Relaxed structures from a DFT study of an ordered alloy with Sn on 1 of 8 In sites in InP (F-43m); neutral In7SnP8 cell of symmetry F-43m, in shear on (111) along [11-2]

They can include metastable forms, forms that only their symmetry keeps from distorting, and reference structures, such as a clean host or a free molecule. Many lattices were held, and may come from another functional.

The crystal with its guest (In7SnP8), relaxed in r2SCAN with the lattice free:
{"group": "R3m", "cell": {"a": 8.404, "c": 20.586}, "sites": [["In", "3a", 0, 0, 0.5], ["In", "9b", 0.0011, 0.5006, 0.4997], ["In", "9b", 0.1672, 0.3344, 0.3336], ["P", "3a", 0, 0, 0.1265], ["P", "3a", 0, 0, 0.6249], ["P", "9b", 0.0003, 0.5001, 0.125], ["P", "9b", 0.1687, 0.3373, 0.9578], ["Sn", "3a", 0, 0, 0]]}

The crystal with its guest (In7SnP8), relaxed in r2SCAN with its shear strain held at 1.4% and its other strains free:
{"group": "Cm", "cell": {"a": 14.494, "b": 8.409, "c": 8.458, "beta": 125.5}, "sites": [["In", "2a", 0.0005, 0, 0.5002], ["In", "2a", 0.4992, 0, 0.9992], ["In", "2a", 0.5, 0, 0.4999], ["In", "4b", 0.2497, 0.2489, 0.5003], ["In", "4b", 0.2499, 0.249, 0.999], ["P", "2a", 0.3733, 0.5, 0.6195], ["P", "2a", 0.3739, 0.5, 0.1273], ["P", "2a", 0.3756, 0, 0.6258], ["P", "2a", 0.3756, 0, 0.1261], ["P", "4b", 0.1253, 0.2501, 0.6256], ["P", "4b", 0.1266, 0.2523, 0.127], ["Sn", "2a", 0.4989, 0.5, 0.9981]]}

The crystal with its guest (In7SnP8), relaxed in r2SCAN with its shear strain held at 3.5% and its other strains free:
{"group": "Cm", "cell": {"a": 14.416, "b": 8.413, "c": 8.542, "beta": 125.97}, "sites": [["In", "2a", 0.0002, 0, 0.4997], ["In", "2a", 0.0003, 0.5, 0.5003], ["In", "2a", 0.4994, 0, 0.9993], ["In", "4b", 0.2493, 0.2482, 0.4996], ["In", "4b", 0.2496, 0.2485, 0.9989], ["P", "2a", 0.3731, 0.5, 0.6176], ["P", "2a", 0.3742, 0.5, 0.1289], ["P", "2a", 0.3766, 0, 0.627], ["P", "2a", 0.3766, 0, 0.1276], ["P", "4b", 0.1261, 0.2499, 0.6267], ["P", "4b", 0.1266, 0.2507, 0.1272], ["Sn", "2a", 0.4963, 0.5, 0.9948]]}

The crystal with its guest (In7SnP8), relaxed in r2SCAN with its shear strain held at 7% and its other strains free:
{"group": "Cm", "cell": {"a": 14.313, "b": 8.408, "c": 8.687, "beta": 126.93}, "sites": [["In", "2a", 0.0008, 0.5, 0.5006], ["In", "2a", 0.4991, 0, 0.9988], ["In", "2a", 0.4999, 0.5, 0.4995], ["In", "4b", 0.2487, 0.2474, 0.4983], ["In", "4b", 0.2488, 0.2474, 0.9984], ["P", "2a", 0.374, 0.5, 0.6167], ["P", "2a", 0.3744, 0.5, 0.1319], ["P", "2a", 0.3784, 0, 0.6284], ["P", "2a", 0.3785, 0, 0.1295], ["P", "4b", 0.1263, 0.248, 0.1268], ["P", "4b", 0.1279, 0.2496, 0.6284], ["Sn", "2a", 0.4914, 0.5, 0.9908]]}

The crystal with its guest (In7SnP8), relaxed in r2SCAN with its shear strain held at 10.5% and its other strains free:
{"group": "Cm", "cell": {"a": 14.208, "b": 8.406, "c": 8.825, "beta": 127.93}, "sites": [["In", "2a", 0.0016, 0.5, 0.5012], ["In", "2a", 0.4983, 0, 0.9978], ["In", "2a", 0.4996, 0.5, 0.4992], ["In", "4b", 0.248, 0.2467, 0.9982], ["In", "4b", 0.248, 0.2469, 0.497], ["P", "2a", 0.375, 0.5, 0.6164], ["P", "2a", 0.3751, 0.5, 0.1344], ["P", "2a", 0.3801, 0, 0.6293], ["P", "2a", 0.3802, 0, 0.1316], ["P", "4b", 0.1259, 0.2458, 0.1264], ["P", "4b", 0.1299, 0.2493, 0.6302], ["Sn", "2a", 0.4867, 0.5, 0.9865]]}

The crystal with its guest (In7SnP8), relaxed in r2SCAN with its shear strain held at 14% and its other strains free:
{"group": "Cm", "cell": {"a": 14.099, "b": 8.422, "c": 8.954, "beta": 128.97}, "sites": [["In", "2a", 0.0021, 0.5, 0.5018], ["In", "2a", 0.4973, 0, 0.9969], ["In", "2a", 0.4993, 0.5, 0.4989], ["In", "4b", 0.2473, 0.2464, 0.998], ["In", "4b", 0.2473, 0.2465, 0.4959], ["P", "2a", 0.3759, 0.5, 0.6166], ["P", "2a", 0.376, 0.5, 0.136], ["P", "2a", 0.3815, 0, 0.6303], ["P", "2a", 0.3815, 0, 0.1333], ["P", "4b", 0.1255, 0.2443, 0.1259], ["P", "4b", 0.1316, 0.2491, 0.632], ["Sn", "2a", 0.4828, 0.5, 0.9826]]}

The crystal with its guest (In7SnP8), relaxed in r2SCAN with its shear strain held at 17.5% and its other strains free:
{"group": "Cm", "cell": {"a": 13.986, "b": 8.452, "c": 9.075, "beta": 130.03}, "sites": [["In", "2a", 0.0024, 0.5, 0.502], ["In", "2a", 0.4965, 0, 0.9961], ["In", "2a", 0.4986, 0.5, 0.4982], ["In", "4b", 0.2465, 0.2459, 0.9974], ["In", "4b", 0.2467, 0.246, 0.4951], ["P", "2a", 0.3765, 0.5, 0.1363], ["P", "2a", 0.3766, 0.5, 0.6176], ["P", "2a", 0.3828, 0, 0.6314], ["P", "2a", 0.3829, 0, 0.1348], ["P", "4b", 0.1256, 0.2435, 0.126], ["P", "4b", 0.133, 0.2488, 0.6333], ["Sn", "2a", 0.4801, 0.5, 0.9802]]}

The crystal with its guest (In7SnP8), relaxed in r2SCAN with its shear strain held at 21% and its other strains free:
{"group": "Cm", "cell": {"a": 13.876, "b": 8.488, "c": 9.194, "beta": 131.11}, "sites": [["In", "2a", 0.0026, 0.5, 0.5023], ["In", "2a", 0.4963, 0, 0.996], ["In", "2a", 0.4966, 0.5, 0.4962], ["In", "4b", 0.2458, 0.2452, 0.9962], ["In", "4b", 0.2459, 0.2454, 0.4948], ["P", "2a", 0.3765, 0.5, 0.135], ["P", "2a", 0.3768, 0.5, 0.6188], ["P", "2a", 0.3845, 0, 0.6332], ["P", "2a", 0.3845, 0, 0.1363], ["P", "4b", 0.1265, 0.243, 0.1268], ["P", "4b", 0.1337, 0.2481, 0.6339], ["Sn", "2a", 0.4786, 0.5, 0.9787]]}

The crystal with its guest (In7SnP8), relaxed in r2SCAN with its shear strain held at 24.5% and its other strains free:
{"group": "Cm", "cell": {"a": 13.778, "b": 8.524, "c": 9.313, "beta": 132.23}, "sites": [["In", "2a", 0.0025, 0.5, 0.5022], ["In", "2a", 0.4945, 0.5, 0.4942], ["In", "2a", 0.4957, 0, 0.9955], ["In", "4b", 0.2449, 0.2446, 0.995], ["In", "4b", 0.245, 0.2448, 0.4944], ["P", "2a", 0.3766, 0.5, 0.1338], ["P", "2a", 0.377, 0.5, 0.6203], ["P", "2a", 0.3861, 0, 0.6348], ["P", "2a", 0.3861, 0, 0.1378], ["P", "4b", 0.1276, 0.2428, 0.1279], ["P", "4b", 0.1343, 0.2476, 0.6345], ["Sn", "2a", 0.4778, 0.5, 0.9779]]}

The crystal with its guest (In7SnP8), relaxed in r2SCAN with its shear strain held at 28% and its other strains free:
{"group": "Cm", "cell": {"a": 13.688, "b": 8.559, "c": 9.431, "beta": 133.36}, "sites": [["In", "2a", 0.0017, 0.5, 0.5014], ["In", "2a", 0.4926, 0.5, 0.4923], ["In", "2a", 0.4952, 0, 0.9951], ["In", "4b", 0.2438, 0.2442, 0.9936], ["In", "4b", 0.2441, 0.2443, 0.494], ["P", "2a", 0.3768, 0.5, 0.1327], ["P", "2a", 0.3772, 0.5, 0.6218], ["P", "2a", 0.3876, 0, 0.1388], ["P", "2a", 0.3877, 0, 0.6367], ["P", "4b", 0.1292, 0.2427, 0.1294], ["P", "4b", 0.1348, 0.2474, 0.6349], ["Sn", "2a", 0.4773, 0.5, 0.9775]]}

The crystal with its guest (In7SnP8), relaxed in r2SCAN with its shear strain held at 31.5% and its other strains free:
{"group": "Cm", "cell": {"a": 13.609, "b": 8.589, "c": 9.551, "beta": 134.51}, "sites": [["In", "2a", 0.0004, 0.5, 0.5002], ["In", "2a", 0.4915, 0.5, 0.4914], ["In", "2a", 0.4942, 0, 0.9942], ["In", "4b", 0.2426, 0.2441, 0.9923], ["In", "4b", 0.2429, 0.2442, 0.4931], ["P", "2a", 0.3776, 0.5, 0.1322], ["P", "2a", 0.3779, 0.5, 0.6234], ["P", "2a", 0.3888, 0, 0.1397], ["P", "2a", 0.3891, 0, 0.6383], ["P", "4b", 0.1306, 0.2429, 0.1307], ["P", "4b", 0.1358, 0.2476, 0.6358], ["Sn", "2a", 0.4766, 0.5, 0.9767]]}

The crystal with its guest (In7SnP8), relaxed in r2SCAN with its shear strain held at 35% and its other strains free:
{"group": "Cm", "cell": {"a": 13.526, "b": 8.608, "c": 9.467, "beta": 134.34}, "sites": [["In", "2a", 0, 0.5, 0.5086], ["In", "2a", 0.0001, 0.5, 0.008], ["In", "2a", 0.4999, 0.5, 0.5014], ["In", "4b", 0.2499, 0.2556, 0.5089], ["In", "4b", 0.2502, 0.2443, 0.0089], ["P", "2a", 0.2463, 0.5, 0.8671], ["P", "2a", 0.2491, 0, 0.8588], ["P", "2a", 0.2507, 0.5, 0.3607], ["P", "2a", 0.2537, 0, 0.3747], ["P", "4b", 0, 0.2433, 0.8681], ["P", "4b", 0.4999, 0.2481, 0.3624], ["Sn", "2a", 0.0001, 0, 0.0244]]}

The crystal with its guest (In7SnP8), relaxed in r2SCAN with its shear strain held at 38.5% and its other strains free:
{"group": "Cm", "cell": {"a": 13.442, "b": 8.609, "c": 9.237, "beta": 133.17}, "sites": [["In", "2a", 0, 0, 0.5043], ["In", "2a", 0.0001, 0.5, 0.5079], ["In", "2a", 0.0003, 0.5, 0.0115], ["In", "4b", 0.25, 0.2449, 0.0108], ["In", "4b", 0.2503, 0.255, 0.5113], ["P", "2a", 0.2471, 0.5, 0.8658], ["P", "2a", 0.2492, 0, 0.8578], ["P", "2a", 0.2506, 0.5, 0.3596], ["P", "2a", 0.2527, 0, 0.3713], ["P", "4b", 0.4998, 0.2492, 0.3598], ["P", "4b", 0.4999, 0.256, 0.8665], ["Sn", "2a", 0, 0, 0.0251]]}

The crystal with its guest (In7SnP8), relaxed in r2SCAN with its shear strain held at 42% and its other strains free:
{"group": "Cm", "cell": {"a": 13.369, "b": 8.594, "c": 9.015, "beta": 131.99}, "sites": [["In", "2a", 0.0003, 0.5, 0.0158], ["In", "2a", 0.0003, 0, 0.5086], ["In", "2a", 0.0004, 0.5, 0.5073], ["In", "4b", 0.2499, 0.2458, 0.0136], ["In", "4b", 0.2506, 0.2538, 0.5138], ["P", "2a", 0.2479, 0.5, 0.8638], ["P", "2a", 0.2493, 0, 0.8572], ["P", "2a", 0.2504, 0.5, 0.3585], ["P", "2a", 0.2515, 0, 0.3665], ["P", "4b", 0.4997, 0.255, 0.8641], ["P", "4b", 0.4999, 0.2504, 0.3572], ["Sn", "2a", 0.4997, 0.5, 0.025]]}

The crystal with its guest (In7SnP8), relaxed in r2SCAN with its shear strain held at 49% and its other strains free:
{"group": "Cm", "cell": {"a": 13.269, "b": 8.511, "c": 8.593, "beta": 129.66}, "sites": [["In", "2a", 0.0003, 0, 0.5241], ["In", "2a", 0.0006, 0.5, 0.0163], ["In", "2a", 0.0026, 0.5, 0.5106], ["In", "4b", 0.2497, 0.2515, 0.5181], ["In", "4b", 0.2509, 0.2454, 0.0226], ["P", "2a", 0.2472, 0.5, 0.3507], ["P", "2a", 0.2479, 0.5, 0.8605], ["P", "2a", 0.251, 0, 0.3554], ["P", "2a", 0.2523, 0, 0.855], ["P", "4b", 0.0003, 0.2453, 0.3533], ["P", "4b", 0.499, 0.2577, 0.8544], ["Sn", "2a", 0.4983, 0.5, 0.0305]]}

The crystal with its guest (In7SnP8), relaxed in r2SCAN with its shear strain held at 47.25% and its other strains free:
{"group": "Cm", "cell": {"a": 13.284, "b": 8.547, "c": 8.695, "beta": 130.21}, "sites": [["In", "2a", 0.0004, 0.5, 0.0185], ["In", "2a", 0.0004, 0, 0.5175], ["In", "2a", 0.0016, 0.5, 0.5112], ["In", "4b", 0.2499, 0.2524, 0.5167], ["In", "4b", 0.2508, 0.2459, 0.0198], ["P", "2a", 0.2489, 0.5, 0.3537], ["P", "2a", 0.249, 0.5, 0.8618], ["P", "2a", 0.2501, 0, 0.3579], ["P", "2a", 0.2506, 0, 0.8554], ["P", "4b", 0.0001, 0.248, 0.3548], ["P", "4b", 0.4993, 0.2553, 0.8575], ["Sn", "2a", 0.499, 0.5, 0.0263]]}

The crystal with its guest (In7SnP8), relaxed in r2SCAN with its shear strain held at 45.5% and its other strains free:
{"group": "Cm", "cell": {"a": 13.309, "b": 8.569, "c": 8.8, "beta": 130.8}, "sites": [["In", "2a", 0.0002, 0.5, 0.0165], ["In", "2a", 0.0004, 0, 0.515], ["In", "2a", 0.0009, 0.5, 0.5093], ["In", "4b", 0.25, 0.2533, 0.5155], ["In", "4b", 0.2507, 0.2461, 0.0175], ["P", "2a", 0.2488, 0.5, 0.8624], ["P", "2a", 0.2492, 0.5, 0.3547], ["P", "2a", 0.2503, 0, 0.8563], ["P", "2a", 0.2505, 0, 0.3617], ["P", "4b", 0.4995, 0.2554, 0.8598], ["P", "4b", 0.5, 0.2516, 0.3561], ["Sn", "2a", 0.4995, 0.5, 0.0263]]}

The crystal with its guest (In7SnP8), relaxed in PBEsol with the lattice free:
{"group": "F-43m", "cell": {"a": 11.826}, "sites": [["In", "4b", 0, 0, 0.5], ["In", "24g", 0.0011, 0.25, 0.75], ["P", "16e", 0.1249, 0.1249, 0.6249], ["P", "16e", 0.1265, 0.1265, 0.1265], ["Sn", "4a", 0, 0, 0]]}

The crystal with its guest (In7SnP8), relaxed in PBEsol with its shear strain held at 1.4% and its other strains free:
{"group": "Cm", "cell": {"a": 14.423, "b": 8.37, "c": 8.416, "beta": 125.51}, "sites": [["In", "2a", 0.0008, 0, 0.5005], ["In", "2a", 0.499, 0, 0.9989], ["In", "2a", 0.4999, 0, 0.4999], ["In", "4b", 0.2497, 0.2487, 0.5006], ["In", "4b", 0.2498, 0.2488, 0.9987], ["P", "2a", 0.3734, 0.5, 0.6198], ["P", "2a", 0.3739, 0.5, 0.1272], ["P", "2a", 0.3756, 0, 0.1262], ["P", "2a", 0.3756, 0, 0.6257], ["P", "4b", 0.1252, 0.2502, 0.6255], ["P", "4b", 0.1266, 0.2523, 0.1269], ["Sn", "2a", 0.499, 0.5, 0.9983]]}

The crystal with its guest (In7SnP8), relaxed in PBEsol with its shear strain held at 3.5% and its other strains free:
{"group": "Cm", "cell": {"a": 14.347, "b": 8.375, "c": 8.5, "beta": 126.0}, "sites": [["In", "2a", 0.0003, 0, 0.4998], ["In", "2a", 0.4991, 0, 0.9991], ["In", "2a", 0.5, 0, 0.4999], ["In", "4b", 0.2493, 0.2481, 0.5001], ["In", "4b", 0.2495, 0.2483, 0.9984], ["P", "2a", 0.3732, 0.5, 0.6185], ["P", "2a", 0.3742, 0.5, 0.1283], ["P", "2a", 0.3766, 0, 0.6269], ["P", "2a", 0.3766, 0, 0.1274], ["P", "4b", 0.1258, 0.25, 0.6264], ["P", "4b", 0.1268, 0.251, 0.1274], ["Sn", "2a", 0.497, 0.5, 0.9956]]}

The crystal with its guest (In7SnP8), relaxed in PBEsol with its shear strain held at 7% and its other strains free:
{"group": "Cm", "cell": {"a": 14.236, "b": 8.375, "c": 8.641, "beta": 126.93}, "sites": [["In", "2a", 0.0004, 0.5, 0.5001], ["In", "2a", 0.4992, 0, 0.9988], ["In", "2a", 0.4996, 0.5, 0.4992], ["In", "4b", 0.2486, 0.2472, 0.4989], ["In", "4b", 0.2488, 0.2472, 0.9977], ["P", "2a", 0.3738, 0.5, 0.618], ["P", "2a", 0.3743, 0.5, 0.1306], ["P", "2a", 0.3784, 0, 0.6286], ["P", "2a", 0.3785, 0, 0.1294], ["P", "4b", 0.1269, 0.2486, 0.1274], ["P", "4b", 0.1273, 0.2496, 0.6278], ["Sn", "2a", 0.4926, 0.5, 0.992]]}

The crystal with its guest (In7SnP8), relaxed in PBEsol with its shear strain held at 10.5% and its other strains free:
{"group": "Cm", "cell": {"a": 14.129, "b": 8.38, "c": 8.777, "beta": 127.92}, "sites": [["In", "2a", 0.0007, 0.5, 0.5002], ["In", "2a", 0.4986, 0, 0.9981], ["In", "2a", 0.4988, 0.5, 0.4983], ["In", "4b", 0.2478, 0.2464, 0.9969], ["In", "4b", 0.248, 0.2467, 0.4979], ["P", "2a", 0.3746, 0.5, 0.1321], ["P", "2a", 0.3749, 0.5, 0.6185], ["P", "2a", 0.3801, 0, 0.6299], ["P", "2a", 0.3801, 0, 0.1311], ["P", "4b", 0.127, 0.2469, 0.1275], ["P", "4b", 0.1288, 0.2492, 0.6291], ["Sn", "2a", 0.489, 0.5, 0.989]]}

The crystal with its guest (In7SnP8), relaxed in PBEsol with its shear strain held at 14% and its other strains free:
{"group": "Cm", "cell": {"a": 14.025, "b": 8.387, "c": 8.907, "beta": 128.97}, "sites": [["In", "2a", 0.0009, 0.5, 0.5005], ["In", "2a", 0.4975, 0, 0.9971], ["In", "2a", 0.498, 0.5, 0.4973], ["In", "4b", 0.2468, 0.246, 0.9961], ["In", "4b", 0.2473, 0.2463, 0.497], ["P", "2a", 0.3754, 0.5, 0.1333], ["P", "2a", 0.3761, 0.5, 0.619], ["P", "2a", 0.3815, 0, 0.1329], ["P", "2a", 0.3817, 0, 0.6311], ["P", "4b", 0.1272, 0.2456, 0.1277], ["P", "4b", 0.1304, 0.2489, 0.6306], ["Sn", "2a", 0.4857, 0.5, 0.9857]]}

The crystal with its guest (In7SnP8), relaxed in PBEsol with its shear strain held at 17.5% and its other strains free:
{"group": "Cm", "cell": {"a": 13.917, "b": 8.407, "c": 9.031, "beta": 130.03}, "sites": [["In", "2a", 0.0013, 0.5, 0.5008], ["In", "2a", 0.4964, 0, 0.9962], ["In", "2a", 0.4973, 0.5, 0.4967], ["In", "4b", 0.2459, 0.2456, 0.9957], ["In", "4b", 0.2464, 0.2458, 0.4959], ["P", "2a", 0.376, 0.5, 0.1339], ["P", "2a", 0.3767, 0.5, 0.6195], ["P", "2a", 0.383, 0, 0.1346], ["P", "2a", 0.3833, 0, 0.6324], ["P", "4b", 0.1273, 0.2446, 0.1278], ["P", "4b", 0.132, 0.2487, 0.6323], ["Sn", "2a", 0.4826, 0.5, 0.9827]]}

The crystal with its guest (In7SnP8), relaxed in PBEsol with its shear strain held at 21% and its other strains free:
{"group": "Cm", "cell": {"a": 13.81, "b": 8.437, "c": 9.149, "beta": 131.13}, "sites": [["In", "2a", 0.0017, 0.5, 0.5013], ["In", "2a", 0.4955, 0, 0.9952], ["In", "2a", 0.4966, 0.5, 0.4963], ["In", "4b", 0.2451, 0.245, 0.9953], ["In", "4b", 0.2454, 0.245, 0.4947], ["P", "2a", 0.3764, 0.5, 0.134], ["P", "2a", 0.3767, 0.5, 0.6198], ["P", "2a", 0.3849, 0, 0.1366], ["P", "2a", 0.385, 0, 0.6336], ["P", "4b", 0.1275, 0.2439, 0.1278], ["P", "4b", 0.1337, 0.2483, 0.6339], ["Sn", "2a", 0.4799, 0.5, 0.98]]}

The crystal with its guest (In7SnP8), relaxed in PBEsol with its shear strain held at 24.5% and its other strains free:
{"group": "Cm", "cell": {"a": 13.708, "b": 8.473, "c": 9.265, "beta": 132.24}, "sites": [["In", "2a", 0.002, 0.5, 0.5018], ["In", "2a", 0.4945, 0, 0.9942], ["In", "2a", 0.4955, 0.5, 0.4953], ["In", "4b", 0.2442, 0.2443, 0.4934], ["In", "4b", 0.2445, 0.2443, 0.9948], ["P", "2a", 0.3765, 0.5, 0.6201], ["P", "2a", 0.3767, 0.5, 0.1335], ["P", "2a", 0.3866, 0, 0.635], ["P", "2a", 0.3868, 0, 0.1387], ["P", "4b", 0.128, 0.2435, 0.1281], ["P", "4b", 0.1351, 0.2479, 0.6354], ["Sn", "2a", 0.478, 0.5, 0.9779]]}

The crystal with its guest (In7SnP8), relaxed in PBEsol with its shear strain held at 28% and its other strains free:
{"group": "Cm", "cell": {"a": 13.613, "b": 8.508, "c": 9.38, "beta": 133.37}, "sites": [["In", "2a", 0.0019, 0.5, 0.502], ["In", "2a", 0.4932, 0, 0.9929], ["In", "2a", 0.4942, 0.5, 0.4943], ["In", "4b", 0.243, 0.2439, 0.4921], ["In", "4b", 0.2436, 0.2438, 0.9941], ["P", "2a", 0.3765, 0.5, 0.6209], ["P", "2a", 0.377, 0.5, 0.1329], ["P", "2a", 0.3881, 0, 0.6365], ["P", "2a", 0.3888, 0, 0.1407], ["P", "4b", 0.1288, 0.2434, 0.1287], ["P", "4b", 0.1365, 0.2477, 0.6368], ["Sn", "2a", 0.4766, 0.5, 0.9765]]}

The crystal with its guest (In7SnP8), relaxed in PBEsol with its shear strain held at 35% and its other strains free:
{"group": "Cm", "cell": {"a": 13.445, "b": 8.527, "c": 9.408, "beta": 134.32}, "sites": [["In", "2a", 0.0005, 0.5, 0.0195], ["In", "2a", 0.4996, 0.5, 0.4938], ["In", "2a", 0.4999, 0, 0.4954], ["In", "4b", 0.2429, 0.2441, 0.0026], ["In", "4b", 0.2572, 0.2555, 0.5179], ["P", "2a", 0.2404, 0.5, 0.8604], ["P", "2a", 0.2448, 0, 0.8529], ["P", "2a", 0.2552, 0.5, 0.3649], ["P", "2a", 0.2594, 0, 0.3797], ["P", "4b", 0.0002, 0.2429, 0.8789], ["P", "4b", 0.4998, 0.25, 0.3482], ["Sn", "2a", 0.0001, 0, 0.0382]]}

The crystal with its guest (In7SnP8), relaxed in PBEsol with its shear strain held at 38.5% and its other strains free:
{"group": "Cm", "cell": {"a": 13.362, "b": 8.506, "c": 9.178, "beta": 133.17}, "sites": [["In", "2a", 0.0002, 0.5, 0.4891], ["In", "2a", 0.0006, 0.5, 0.0281], ["In", "2a", 0.4996, 0.5, 0.4942], ["In", "4b", 0.2397, 0.2451, 0.0021], ["In", "4b", 0.2605, 0.2541, 0.5238], ["P", "2a", 0.239, 0.5, 0.8555], ["P", "2a", 0.2432, 0, 0.8503], ["P", "2a", 0.2567, 0.5, 0.3659], ["P", "2a", 0.2608, 0, 0.3772], ["P", "4b", 0, 0.2434, 0.8824], ["P", "4b", 0.4997, 0.2523, 0.3388], ["Sn", "2a", 0, 0, 0.0457]]}

The crystal with its guest (In7SnP8), relaxed in PBEsol with its shear strain held at 42% and its other strains free:
{"group": "Cm", "cell": {"a": 13.3, "b": 8.478, "c": 8.962, "beta": 132.02}, "sites": [["In", "2a", 0.0005, 0.5, 0.4896], ["In", "2a", 0.0008, 0.5, 0.0324], ["In", "2a", 0.4997, 0.5, 0.4981], ["In", "4b", 0.2396, 0.2457, 0.0048], ["In", "4b", 0.2607, 0.2532, 0.5267], ["P", "2a", 0.2395, 0.5, 0.8527], ["P", "2a", 0.2432, 0, 0.8483], ["P", "2a", 0.2565, 0.5, 0.3641], ["P", "2a", 0.26, 0, 0.3726], ["P", "4b", 0.4996, 0.2536, 0.3347], ["P", "4b", 0.5, 0.2561, 0.8807], ["Sn", "2a", 0.4999, 0.5, 0.0483]]}

The crystal with its guest (In7SnP8), relaxed in PBEsol with its shear strain held at 31.5% and its other strains free:
{"group": "Cm", "cell": {"a": 13.534, "b": 8.527, "c": 9.499, "beta": 134.52}, "sites": [["In", "2a", 0.0024, 0.5, 0.5025], ["In", "2a", 0.4887, 0, 0.9884], ["In", "2a", 0.4976, 0.5, 0.4972], ["In", "4b", 0.2417, 0.2438, 0.9944], ["In", "4b", 0.2418, 0.2444, 0.489], ["P", "2a", 0.3777, 0.5, 0.1345], ["P", "2a", 0.3786, 0.5, 0.6219], ["P", "2a", 0.3892, 0, 0.6365], ["P", "2a", 0.39, 0, 0.1428], ["P", "4b", 0.1269, 0.2434, 0.127], ["P", "4b", 0.1415, 0.2487, 0.6415], ["Sn", "2a", 0.472, 0.5, 0.9723]]}

The crystal with its guest (In7SnP8), relaxed in RPBE with the lattice free:
{"group": "F-43m", "cell": {"a": 12.114}, "sites": [["In", "4b", 0, 0, 0.5], ["In", "24g", 0.0011, 0.25, 0.25], ["P", "16e", 0.1249, 0.1249, 0.3751], ["P", "16e", 0.1263, 0.1263, 0.8737], ["Sn", "4a", 0, 0, 0]]}

The crystal with its guest (In7SnP8), relaxed in RPBE with its shear strain held at 1.4% and its other strains free:
{"group": "Cm", "cell": {"a": 14.772, "b": 8.574, "c": 8.62, "beta": 125.51}, "sites": [["In", "2a", 0.0008, 0, 0.5006], ["In", "2a", 0.4989, 0, 0.9988], ["In", "2a", 0.4999, 0, 0.4999], ["In", "4b", 0.2498, 0.2487, 0.5008], ["In", "4b", 0.2499, 0.2488, 0.9986], ["P", "2a", 0.3736, 0.5, 0.6206], ["P", "2a", 0.374, 0.5, 0.1269], ["P", "2a", 0.3755, 0, 0.6256], ["P", "2a", 0.3755, 0, 0.1259], ["P", "4b", 0.1251, 0.2502, 0.6254], ["P", "4b", 0.1265, 0.2521, 0.1268], ["Sn", "2a", 0.4993, 0.5, 0.9986]]}

The crystal with its guest (In7SnP8), relaxed in RPBE with its shear strain held at 3.5% and its other strains free:
{"group": "Cm", "cell": {"a": 14.686, "b": 8.585, "c": 8.704, "beta": 125.94}, "sites": [["In", "2a", 0.0003, 0, 0.4998], ["In", "2a", 0.4989, 0, 0.9987], ["In", "2a", 0.4999, 0, 0.4998], ["In", "4b", 0.2495, 0.2485, 0.5004], ["In", "4b", 0.2496, 0.2485, 0.9982], ["P", "2a", 0.3736, 0.5, 0.62], ["P", "2a", 0.3744, 0.5, 0.1276], ["P", "2a", 0.3761, 0, 0.6264], ["P", "2a", 0.3761, 0, 0.1268], ["P", "4b", 0.1255, 0.25, 0.626], ["P", "4b", 0.1268, 0.2514, 0.1273], ["Sn", "2a", 0.4981, 0.5, 0.997]]}

The crystal with its guest (In7SnP8), relaxed in RPBE with its shear strain held at 7% and its other strains free:
{"group": "Cm", "cell": {"a": 14.559, "b": 8.601, "c": 8.845, "beta": 126.79}, "sites": [["In", "2a", 0.4988, 0, 0.9984], ["In", "2a", 0.4992, 0.5, 0.4987], ["In", "2a", 0.4999, 0, 0.4996], ["In", "4b", 0.249, 0.248, 0.4997], ["In", "4b", 0.2491, 0.248, 0.9974], ["P", "2a", 0.3739, 0.5, 0.6197], ["P", "2a", 0.3747, 0.5, 0.1291], ["P", "2a", 0.3772, 0, 0.6277], ["P", "2a", 0.3773, 0, 0.1281], ["P", "4b", 0.1263, 0.2497, 0.6269], ["P", "4b", 0.1272, 0.25, 0.1279], ["Sn", "2a", 0.4957, 0.5, 0.9947]]}

The crystal with its guest (In7SnP8), relaxed in RPBE with its shear strain held at 10.5% and its other strains free:
{"group": "Cm", "cell": {"a": 14.451, "b": 8.614, "c": 8.986, "beta": 127.77}, "sites": [["In", "2a", 0.0001, 0.5, 0.4997], ["In", "2a", 0.4981, 0.5, 0.4975], ["In", "2a", 0.4987, 0, 0.9981], ["In", "4b", 0.2484, 0.2473, 0.9966], ["In", "4b", 0.2486, 0.2475, 0.4992], ["P", "2a", 0.3747, 0.5, 0.6201], ["P", "2a", 0.3749, 0.5, 0.1302], ["P", "2a", 0.3786, 0, 0.6289], ["P", "2a", 0.3786, 0, 0.1294], ["P", "4b", 0.1272, 0.2493, 0.6277], ["P", "4b", 0.1276, 0.2485, 0.1283], ["Sn", "2a", 0.493, 0.5, 0.9925]]}

The crystal with its guest (In7SnP8), relaxed in RPBE with its shear strain held at 14% and its other strains free:
{"group": "Cm", "cell": {"a": 14.347, "b": 8.628, "c": 9.122, "beta": 128.81}, "sites": [["In", "2a", 0.0006, 0.5, 0.5002], ["In", "2a", 0.4965, 0.5, 0.496], ["In", "2a", 0.4987, 0, 0.9982], ["In", "4b", 0.2477, 0.2466, 0.996], ["In", "4b", 0.248, 0.2468, 0.4986], ["P", "2a", 0.3751, 0.5, 0.131], ["P", "2a", 0.3753, 0.5, 0.6202], ["P", "2a", 0.3801, 0, 0.131], ["P", "2a", 0.3802, 0, 0.6304], ["P", "4b", 0.1279, 0.247, 0.1285], ["P", "4b", 0.1282, 0.2487, 0.6286], ["Sn", "2a", 0.4898, 0.5, 0.9896]]}

The crystal with its guest (In7SnP8), relaxed in RPBE with its shear strain held at 17.5% and its other strains free:
{"group": "Cm", "cell": {"a": 14.246, "b": 8.644, "c": 9.253, "beta": 129.91}, "sites": [["In", "2a", 0.0011, 0.5, 0.5007], ["In", "2a", 0.4951, 0.5, 0.4945], ["In", "2a", 0.4985, 0, 0.9981], ["In", "4b", 0.247, 0.2461, 0.9954], ["In", "4b", 0.2473, 0.2462, 0.498], ["P", "2a", 0.3757, 0.5, 0.1318], ["P", "2a", 0.3759, 0.5, 0.6204], ["P", "2a", 0.3817, 0, 0.1326], ["P", "2a", 0.3818, 0, 0.6318], ["P", "4b", 0.1282, 0.2456, 0.1287], ["P", "4b", 0.1294, 0.2483, 0.6297], ["Sn", "2a", 0.4865, 0.5, 0.9865]]}
